Relaxed structures from a DFT study of Al on In's site at the In core of the 30° Shockley partial in InP (F-43m)

They can include metastable forms and reference structures, such as a clean host or a free molecule. Learned potentials proposed many of the starting structures, and made any amorphous part.

The defect in the dipole's cell (AlIn287P288), relaxed in r2SCAN:
576
Lattice="22.3452 -20.4671 0.9988 21.172 20.4671 -0.9253 0 0 16.707" pbc="T T T"
P 13.002 9.79 -0.405
In 27.55 7.217 -0.256
P 27.515 9.774 -0.257
In 15.433 10.63 -0.274
In 29.911 10.642 -0.341
P 17.895 6.385 -0.227
P 25.143 6.371 -0.196
In 20.314 7.225 -0.192
P 20.284 9.781 -0.206
In 22.698 10.628 -0.202
P 15.466 13.192 -0.248
P 22.699 13.185 -0.162
In 17.89 14.042 -0.171
In 25.105 14.036 -0.198
In 25.218 3.815 -0.135
P 17.966 16.6 -0.077
P 25.13 16.592 -0.113
In 20.388 17.471 -0.055
In 15.86 0.441 0.034
In 22.94 0.408 0.023
P 13.522 -0.48 0.14
In 27.984 -2.998 0.234
In 13.549 -3.036 0.294
P 30.527 -7.228 0.392
P 32.975 -3.74 0.369
In 11.177 -6.569 0.485
In 32.948 -6.32 0.485
P 11.226 -4.052 0.496
P 8.737 -7.282 0.621
In 6.346 -3.003 0.74
In 35.417 -2.924 0.849
P 6.393 -0.439 0.874
In 4.06 0.475 0.995
P 42.965 -0.438 1.101
In 40.57 0.427 1.167
P 4.406 3.011 1.245
P 35.622 -0.391 1.278
In 6.859 3.837 1.306
P 6.92 6.393 1.422
In 35.93 3.888 1.517
P 9.976 -0.637 1.633
P 35.977 6.441 1.557
In 9.358 7.208 1.618
P 11.892 2.922 1.719
P 33.525 3.129 1.689
In 31.148 7.286 1.702
P 31.135 9.833 1.731
In 11.791 10.674 1.666
In 14.303 3.826 1.845
P 14.243 6.383 1.765
P 28.764 6.384 1.826
P 16.652 9.785 1.825
In 26.313 10.626 1.839
In 28.826 3.823 1.887
P 21.525 6.374 1.904
In 16.669 7.227 1.852
In 23.937 7.221 1.893
P 23.904 9.778 1.883
In 19.073 10.632 1.881
P 19.092 13.19 1.921
P 26.305 13.183 1.876
In 21.506 14.045 1.936
P 31.264 -0.454 1.979
P 19.184 2.97 1.953
P 26.427 2.964 1.956
In 21.597 3.818 1.968
P 21.567 16.603 2.029
In 23.977 17.471 2.001
P 24.174 -0.451 2.108
In 12.245 0.411 2.144
In 19.349 0.42 2.132
In 26.574 0.409 2.071
In 21.937 -16.614 2.249
P 24.37 -10.597 2.248
P 16.946 -0.429 2.185
P 19.532 -17.479 2.298
P 22.006 -14.057 2.336
In 24.406 -13.17 2.317
In 22.009 -6.433 2.318
P 21.936 -3.871 2.251
In 17.102 -2.983 2.299
In 24.341 -3.003 2.268
In 33.51 0.661 2.332
In 17.209 -13.189 2.395
P 17.236 -10.635 2.415
In 19.653 -9.794 2.354
In 26.823 -9.805 2.394
P 19.586 -7.241 2.356
P 26.852 -7.248 2.385
In 14.754 -6.406 2.448
P 14.708 -3.848 2.409
P 29.229 -3.841 2.356
In 31.65 -2.951 2.393
In 29.274 -6.397 2.46
In 9.963 -3.102 2.479
P 31.722 -10.684 2.562
In 12.381 -9.821 2.567
P 12.358 -7.27 2.61
P 34.162 -7.218 2.601
In 7.533 -6.434 2.718
In 36.597 -6.398 2.828
P 7.559 -3.882 2.778
In 7.825 0.433 2.804
P 36.659 -3.839 2.919
In 39.106 -3.007 3.018
P 2.976 -0.435 3.102
P 39.372 -0.458 3.237
In 0.587 0.44 3.162
In 36.981 0.375 3.35
P 8.134 2.933 3.378
P 37.1 2.959 3.571
In 10.592 3.728 3.746
P 10.582 6.311 3.729
In 34.779 7.269 3.663
In 32.382 3.987 3.805
P 32.349 6.517 3.794
In 12.999 7.214 3.835
P 13.002 9.787 3.774
In 29.928 10.657 3.831
In 27.558 7.235 3.916
P 27.527 9.792 3.918
In 15.428 10.636 3.903
P 15.454 13.2 3.93
P 15.526 2.97 3.971
P 30.037 2.968 3.963
In 17.955 3.814 4.027
In 25.218 3.819 4.037
P 17.888 6.372 3.952
P 25.152 6.377 3.978
In 20.308 7.221 3.987
P 20.286 9.779 3.971
In 22.701 10.632 3.975
P 22.715 13.193 4.013
In 17.88 14.042 4.011
In 25.124 14.053 3.979
In 30.123 0.388 4.107
P 22.815 2.965 4.063
P 17.945 16.599 4.113
P 25.19 16.616 4.061
In 20.365 17.466 4.126
P 20.585 -0.453 4.202
P 27.732 -0.452 4.198
In 15.661 0.424 4.236
In 22.976 0.413 4.187
P 23.131 -17.469 4.336
In 25.544 -16.589 4.332
In 20.728 -3.009 4.336
In 18.318 -16.628 4.396
P 25.614 -14.026 4.414
In 20.797 -13.209 4.43
In 23.227 -9.8 4.416
P 23.21 -7.244 4.435
In 18.382 -6.399 4.448
P 18.32 -3.845 4.378
P 25.564 -3.847 4.378
In 27.983 -2.994 4.42
P 13.221 -0.435 4.37
P 18.39 -14.065 4.473
In 28.045 -13.201 4.496
P 20.816 -10.65 4.461
P 28.063 -10.64 4.498
In 16.022 -9.801 4.516
P 15.979 -7.249 4.517
In 25.628 -6.402 4.463
P 32.989 -3.73 4.543
In 13.476 -2.987 4.477
P 13.617 -10.654 4.618
In 30.499 -9.795 4.621
P 30.529 -7.222 4.567
In 11.115 -6.36 4.672
In 32.95 -6.313 4.659
P 11.058 -3.768 4.689
P 8.733 -7.255 4.797
In 6.433 -2.994 4.908
In 35.456 -2.97 5.02
P 6.736 -0.433 4.998
In 4.291 0.441 5.135
In 33.595 0.653 5.13
P 42.884 -0.441 5.291
In 40.494 0.428 5.372
P 4.438 2.999 5.405
P 35.842 -0.472 5.483
In 6.879 3.824 5.461
P 6.925 6.387 5.581
In 35.954 3.895 5.677
P 35.98 6.444 5.741
In 9.358 7.21 5.785
In 11.784 10.675 5.838
P 11.839 2.888 5.927
P 33.566 3.105 5.862
P 14.228 6.36 5.947
In 31.143 7.298 5.9
P 31.135 9.842 5.911
In 14.273 3.795 6.033
In 28.816 3.831 6.03
P 28.759 6.392 5.999
In 16.657 7.215 6.027
P 16.646 9.776 5.999
In 26.313 10.62 6.016
P 19.193 2.968 6.126
P 26.419 2.97 6.131
In 21.604 3.818 6.143
P 21.528 6.373 6.079
In 23.94 7.219 6.066
P 23.904 9.776 6.059
In 19.069 10.625 6.056
P 19.094 13.185 6.092
P 26.299 13.176 6.059
In 21.509 14.045 6.107
P 31.471 -0.381 6.181
P 21.575 16.604 6.193
In 23.984 17.484 6.158
P 16.97 -0.439 6.28
P 24.149 -0.447 6.302
In 19.367 0.416 6.264
In 26.539 0.415 6.272
In 21.921 -16.614 6.43
P 21.927 -3.843 6.449
P 19.513 -17.48 6.476
P 22 -14.057 6.513
In 24.411 -13.191 6.515
P 24.437 -10.634 6.528
P 19.583 -7.238 6.543
In 21.995 -6.398 6.521
P 14.712 -3.859 6.535
P 29.26 -3.815 6.53
In 17.105 -2.992 6.454
In 24.339 -2.996 6.453
In 17.209 -13.19 6.575
P 17.209 -10.636 6.611
In 19.616 -9.793 6.556
In 26.861 -9.796 6.592
P 26.866 -7.235 6.562
In 14.761 -6.415 6.604
In 29.289 -6.377 6.637
In 31.682 -2.906 6.57
In 12.103 0.404 6.565
P 31.715 -10.682 6.73
In 12.385 -9.826 6.699
P 12.363 -7.277 6.698
P 34.158 -7.218 6.777
In 7.527 -6.449 6.906
In 9.927 -3.101 6.918
In 36.593 -6.403 7.018
P 7.527 -3.901 6.999
P 36.646 -3.845 7.128
In 39.085 -2.994 7.208
P 3.009 -0.42 7.19
In 7.681 0.452 7.231
In 0.61 0.439 7.279
P 39.312 -0.442 7.462
In 36.92 0.452 7.605
P 8.086 2.972 7.58
P 9.931 -0.626 7.743
P 37.1 3.008 7.761
In 34.764 7.28 7.841
In 10.558 3.749 7.942
P 10.569 6.327 7.908
P 12.995 9.791 7.949
In 32.367 3.903 7.953
P 32.355 6.458 7.961
In 12.992 7.219 8.011
In 29.915 10.642 8.013
P 15.556 2.974 8.143
P 30 3.002 8.129
P 17.896 6.383 8.126
In 27.552 7.218 8.098
P 20.285 9.78 8.147
P 27.518 9.775 8.097
In 15.428 10.63 8.079
P 15.464 13.191 8.106
In 30.179 0.454 8.211
P 22.813 2.966 8.245
In 17.971 3.83 8.197
In 25.22 3.817 8.219
P 25.145 6.373 8.158
In 20.315 7.224 8.162
In 22.699 10.627 8.151
P 22.699 13.185 8.191
In 17.889 14.041 8.183
In 25.105 14.037 8.155
P 25.13 16.593 8.24
P 27.785 -0.434 8.344
P 17.965 16.599 8.277
In 20.388 17.47 8.298
P 20.537 -0.436 8.393
In 15.861 0.44 8.387
In 22.941 0.412 8.377
P 23.138 -17.472 8.502
In 25.557 -16.606 8.499
In 20.704 -2.988 8.524
P 13.523 -0.481 8.494
In 18.33 -16.619 8.583
P 25.626 -14.048 8.599
In 20.8 -13.206 8.61
P 20.822 -10.648 8.64
In 23.234 -9.798 8.636
P 23.217 -7.242 8.613
In 18.366 -6.391 8.629
In 25.635 -6.394 8.638
P 18.296 -3.835 8.56
P 25.578 -3.838 8.553
In 13.551 -3.037 8.648
In 27.998 -2.978 8.589
P 18.394 -14.059 8.654
In 28.055 -13.217 8.668
P 28.082 -10.652 8.691
In 15.99 -9.796 8.705
P 15.958 -7.239 8.701
P 30.527 -7.227 8.746
P 32.976 -3.741 8.723
P 13.58 -10.629 8.8
In 30.51 -9.8 8.805
In 11.18 -6.569 8.839
In 32.948 -6.32 8.838
P 11.228 -4.052 8.848
P 8.739 -7.282 8.974
In 6.346 -3.001 9.093
In 35.417 -2.927 9.204
P 6.392 -0.436 9.228
In 4.059 0.481 9.351
P 42.965 -0.438 9.455
In 40.569 0.424 9.522
P 35.621 -0.395 9.635
P 4.401 3.018 9.605
In 6.855 3.84 9.661
P 6.914 6.397 9.778
In 35.928 3.886 9.872
P 35.971 6.437 9.912
P 9.976 -0.637 9.986
P 33.522 3.127 10.043
In 9.353 7.21 9.973
In 11.784 10.673 10.021
P 11.891 2.922 10.071
P 14.242 6.383 10.117
In 31.15 7.287 10.057
P 31.138 9.834 10.086
In 14.303 3.826 10.197
In 28.828 3.825 10.242
P 28.765 6.387 10.181
In 16.669 7.226 10.204
In 23.938 7.221 10.247
P 16.651 9.784 10.177
P 23.905 9.779 10.236
In 19.073 10.631 10.234
In 26.314 10.626 10.192
P 26.306 13.183 10.229
P 31.265 -0.453 10.332
P 19.185 2.969 10.308
P 26.428 2.969 10.311
In 21.598 3.819 10.323
P 21.525 6.374 10.258
P 19.091 13.19 10.274
In 21.506 14.044 10.289
In 26.577 0.415 10.425
P 21.567 16.603 10.383
In 23.977 17.471 10.354
P 16.947 -0.429 10.539
P 24.176 -0.443 10.463
In 12.245 0.411 10.496
In 19.35 0.418 10.49
In 21.935 -16.617 10.604
P 21.931 -3.842 10.618
In 24.343 -2.994 10.624
P 19.531 -17.483 10.652
P 22.006 -14.06 10.689
In 24.418 -13.203 10.699
P 24.436 -10.645 10.746
In 19.615 -9.794 10.731
P 19.586 -7.239 10.713
P 26.856 -7.247 10.739
In 21.998 -6.396 10.695
P 29.233 -3.838 10.711
In 17.105 -2.983 10.654
In 31.653 -2.95 10.748
In 33.51 0.66 10.687
In 17.202 -13.193 10.752
P 17.207 -10.639 10.782
In 26.859 -9.806 10.775
In 14.756 -6.407 10.803
In 29.277 -6.394 10.815
P 14.711 -3.849 10.763
In 9.963 -3.103 10.831
P 31.712 -10.682 10.922
In 12.385 -9.821 10.925
P 12.36 -7.27 10.964
P 34.16 -7.219 10.955
In 7.534 -6.435 11.07
P 7.559 -3.882 11.13
In 36.596 -6.399 11.182
In 7.825 0.433 11.157
P 36.658 -3.84 11.274
In 39.106 -3.008 11.372
P 2.976 -0.435 11.456
In 0.587 0.439 11.517
P 39.372 -0.459 11.592
In 36.981 0.374 11.704
P 8.134 2.933 11.73
P 37.1 2.959 11.925
In 34.78 7.269 12.02
In 10.592 3.728 12.099
P 10.582 6.311 12.082
P 32.349 6.516 12.15
P 13.002 9.787 12.126
In 32.382 3.987 12.16
In 12.999 7.214 12.188
In 29.929 10.657 12.185
P 15.526 2.97 12.323
P 30.037 2.968 12.318
P 17.888 6.372 12.305
P 25.152 6.377 12.332
In 20.308 7.22 12.34
In 27.558 7.235 12.271
P 20.286 9.779 12.323
P 27.527 9.792 12.272
In 15.429 10.636 12.256
In 22.701 10.632 12.328
P 15.454 13.199 12.283
In 25.124 14.052 12.331
P 22.815 2.966 12.418
In 17.955 3.814 12.38
In 25.218 3.82 12.392
P 22.715 13.192 12.367
In 17.88 14.041 12.365
P 25.191 16.615 12.414
In 22.976 0.413 12.544
In 30.123 0.388 12.46
P 17.945 16.599 12.467
In 20.364 17.465 12.48
P 20.585 -0.452 12.565
P 27.732 -0.452 12.551
In 15.661 0.424 12.589
P 23.131 -17.469 12.692
In 18.318 -16.628 12.749
In 25.545 -16.591 12.704
P 18.32 -3.844 12.736
P 25.564 -3.847 12.732
In 20.727 -3.008 12.71
P 13.221 -0.436 12.722
P 18.39 -14.065 12.827
P 25.614 -14.029 12.807
In 20.797 -13.209 12.783
P 20.815 -10.65 12.818
In 23.227 -9.801 12.85
P 23.21 -7.245 12.792
In 18.382 -6.398 12.806
In 25.628 -6.402 12.816
In 13.476 -2.987 12.829
In 27.984 -2.994 12.773
In 28.045 -13.202 12.86
P 28.061 -10.641 12.89
In 16.023 -9.801 12.891
P 15.98 -7.249 12.875
P 30.529 -7.223 12.923
P 32.989 -3.73 12.898
P 13.618 -10.654 12.981
In 30.498 -9.795 12.992
In 11.116 -6.36 13.025
In 32.95 -6.313 13.014
P 11.058 -3.768 13.042
P 8.733 -7.256 13.15
In 6.433 -2.996 13.261
In 35.457 -2.968 13.375
P 6.738 -0.436 13.351
In 4.293 0.433 13.49
In 33.596 0.654 13.486
P 42.884 -0.441 13.645
In 40.494 0.431 13.726
P 35.843 -0.47 13.839
P 4.445 2.989 13.765
In 6.883 3.82 13.817
P 6.932 6.382 13.938
In 35.957 3.897 14.032
P 35.986 6.446 14.096
In 9.363 7.208 14.14
P 33.569 3.105 14.217
In 11.79 10.675 14.194
P 11.84 2.888 14.279
P 14.229 6.36 14.299
In 31.141 7.297 14.255
P 31.133 9.841 14.267
In 14.274 3.795 14.386
In 28.814 3.828 14.384
P 21.527 6.373 14.432
P 28.758 6.389 14.354
In 16.658 7.215 14.38
In 23.939 7.219 14.42
P 16.648 9.776 14.351
P 23.903 9.775 14.413
In 19.07 10.625 14.409
In 26.312 10.62 14.369
P 19.095 13.184 14.446
P 26.299 13.175 14.412
P 31.47 -0.382 14.535
P 19.191 2.97 14.481
P 26.417 2.965 14.485
In 21.603 3.818 14.498
In 21.509 14.044 14.46
P 21.575 16.603 14.547
In 23.984 17.48 14.511
P 16.968 -0.438 14.635
In 19.365 0.419 14.622
In 26.536 0.41 14.626
P 24.146 -0.455 14.656
P 19.515 -17.477 14.83
In 21.923 -16.611 14.785
P 21.932 -3.872 14.814
In 17.102 -2.99 14.809
In 24.336 -3.006 14.808
P 22 -14.053 14.867
In 17.216 -13.186 14.931
In 24.4 -13.161 14.896
In 19.654 -9.793 14.933
P 19.584 -7.24 14.9
P 26.862 -7.238 14.916
In 22.007 -6.435 14.897
P 14.71 -3.857 14.889
P 29.257 -3.818 14.884
In 31.68 -2.907 14.924
In 12.103 0.403 14.918
P 17.237 -10.632 14.977
P 24.371 -10.59 15.024
In 26.827 -9.796 14.973
In 14.759 -6.413 14.96
In 29.287 -6.38 14.991
P 31.723 -10.685 15.09
In 12.382 -9.826 15.057
P 12.361 -7.277 15.053
P 34.159 -7.218 15.131
In 7.527 -6.45 15.259
In 9.927 -3.101 15.271
In 36.594 -6.402 15.372
P 7.527 -3.902 15.352
P 36.647 -3.844 15.482
P 3.007 -0.424 15.543
In 39.086 -2.993 15.561
In 0.611 0.438 15.632
In 7.682 0.449 15.585
P 39.314 -0.441 15.815
P 8.091 2.968 15.934
In 36.924 0.46 15.959
P 9.932 -0.628 16.097
P 37.111 3.017 16.115
In 34.765 7.28 16.194
In 10.561 3.746 16.296
In 32.364 3.9 16.307
P 10.574 6.325 16.261
P 32.355 6.456 16.315
In 12.996 7.218 16.365
P 15.555 2.975 16.496
P 29.997 2.995 16.482
In 30.171 0.445 16.565
P 22.812 2.962 16.598
In 17.97 3.833 16.551
P 20.536 -0.443 16.746
P 27.777 -0.45 16.697
P 23.139 -17.472 16.855
In 18.342 -16.601 16.936
In 25.559 -16.608 16.852
P 25.563 -3.87 16.906
P 18.295 -3.835 16.913
In 20.706 -2.996 16.877
P 25.631 -14.051 16.953
P 18.419 -14.036 17.007
In 20.827 -13.167 16.964
In 28.06 -13.22 17.021
P 28.085 -10.656 17.045
P 20.964 -10.596 16.993
Al 23.23 -9.797 16.988
P 23.216 -7.395 16.967
In 18.364 -6.391 16.983
In 25.607 -6.433 16.991
In 15.996 -9.796 17.059
P 15.956 -7.239 17.054
P 13.584 -10.629 17.154
In 30.511 -9.8 17.159
